Calculated properties

## one Pd atom on a substrate-free GaS single layer with an isolated S vacancy in the uppermost S plane, relaxed adsorption geometry, approach from above
r2SCAN+rVV10 results
remark: this method missed its lab check
z − z_mid, with z_mid the mid-plane of the sheet: 2.60 Å

## rutile-phase TiO₂, (110) film strained 25% of the way to the lattice of RuO2, space group Cmm2
DFT-PBEsol results
remark: not checked against measurements; its symmetry isn't settled
energy cost of straining the stress-free cell: 6.5 meV per formula unit
average in-plane stress σ_avg (> 0 for tension): 1.5 GPa
in-plane strain ε∥ applied via the basal lattice parameter (> 0 for tension): -0.69 %
in-plane strain ε∥ applied via c (> 0 for tension): 1.31 %

## reaction MoH(Cp)* → MoH* + (Cp)* on Mo(111)
optB88-vdW//rev-vdW-DF2 results
remark: this method puts whole depositions too far uphill
reaction energy relative to isolated adsorbed species, without coadsorbate interactions: 0.25 eV

## OH-terminated α-cristobalite SiO₂(101) bearing 4.9 single Si–OH groups per square nanometer, C atom (in C7H10HfN; bonded to H, 2 C and Hf; one of 5 alike) of the adsorbed product of the step O-Hf(C5H5)(NMe2)2* → O-Hf(C5H5)(NMeCH2)* + HNMe2 (earlier: HfCp(NMe2)3 binds at O-H and loses NMe2 as HNMe2), coverage 0.61 × 10¹⁴ cm⁻²
r2SCAN ΔSCF on r2SCAN+rVV10 geometries results
remark: its lab check passed, but had no case like this; the product may have lower forms
carbon 1s ionisation energy referred to the adsorbate-free surface's vacuum level after calibration against a single measured line: 289.86 eV

## aqueous [Ru(C6H4O2)(H2O)4]⁺, octahedral, doublet, ligand bound by 2 phenolic O; ligand, in any protonation state: catecholate
B3LYP-D4/C-PCM with no outer waters results
bond length from Ru to the ligand's phenolic O: 1.988 Å
shortest Ru–Ow bond distance: 2.086 Å
longest Ru–OH2 bond length: 2.142 Å

## bilayer of a-HfO₂ on top of a-InGaZnO₄, Zn atom (bonded to 3 O at 1.91 to 1.99 Å; 2.9 Å into the amorphous InGaZnO4 from the interface) in a stack
r2SCAN ΔSCF on HSE06 geometries results
remark: atoms' shifts narrowly missed their lab check; one small model of the interface
Zn 2p binding energy shift relative to the average inside the amorphous InGaZnO₄: -0.08 eV

## orthorhombic ZrTi₂O [Cmmm], relaxed using the r2SCAN functional, c the shortest axis and b the longest
r2SCAN + SOC results
Fermi velocity averaged over the Fermi surface: 3.95 ×10⁵ m/s

## gaseous aminotrimethylsilane (SiMe3(NH2)), C atom (bonded to 3 H and Si; one of 3 alike), gas phase, single molecule
PBEsol ΔSCF on r2SCAN+rVV10 geometries results
C 1s photoelectron peak position on a vacuum-referenced binding-energy scale calibrated with one experimental line: 289.81 eV
C 1s binding energy shift relative to C bonded to 4 H in gas-phase CH₄: -1.03 eV

## bare (100) face of TiN, reaction MoO2Cl2 → MoO2Cl* + Cl* at a full inhibitor layer of trimethoxy(phenyl)silane (bound by SiPh(OMe)3 → SiC8H11O2* + CH3O*; 1.1 per nm²), less one molecule per cell,, 1.78 nm² of surface per supercell
r2SCAN+rVV10 results
remark: not checked against measurements
TS energy relative to separated reactants: -4.46 eV
Ea from the adsorbed state: 0.64 eV
ETS(inhibited) − ETS(uninhibited), each at its best site: -0.50 eV
energy change of reaction from isolated reactants to adsorbed products: -4.83 eV

## SiH₂F(ads) → SiH₂(ads) + F(ads) on Si-terminated PtSi(011) (axes b < a < c)
rev-vdW-DF2 results
remark: this method missed its lab check
Ea from the adsorbed reactant: 0.55 eV

## Sr₂TiO₄ in the Ruddlesden-Popper structure, (001) film at -3% biaxial strain, space group Cmce, the ideal Ruddlesden-Popper cell's axes a ≤ b
DFT-PBEsol results
remark: the same calculation in PBEsol on the r2SCAN+rVV10 structure missed its lab check
high-frequency dielectric constant along a: 5.22
optical dielectric constant along the b axis: 5.22
ε^∞_cc: 4.77

## a-InGaZnO₄ obtained at a quenching rate of 3 K ps⁻¹, In atom (bonded to 5 O at 2.06 to 2.20 Å), pristine, quenched model 3
DFT-r2SCAN results
remark: such values missed their lab check, which had only other elements; a learned potential made the glass
C_Q(¹¹⁵In): -255 MHz
EFG asymmetry parameter η: 0.71